At the ωB97M-V/SMD//B3LYP-D4 with no outer waters level, the [Ga(C4H5NO2)(OH)(H2O)4]2+ cation in aqueous media (octahedral, singlet, ligand bound by 1 carbonyl O, protonated at amide N; ligand, in any protonation state: succinimidate) shows a Wiberg bond order from Ga to the ligand's carbonyl O of 0.39, a Wiberg index for the gallium–hydroxide bond of 0.64, a lowest Wiberg index between gallium and an aqua ligand of 0.36 and a max. WBI(Ga–OH2) of 0.37.